Simulation summary

Task: estimate the rev-vdW-DF2 result for NbRe2S4Se2 [P3m1].
Answer: cell volume per atom 20.0 Å3/atom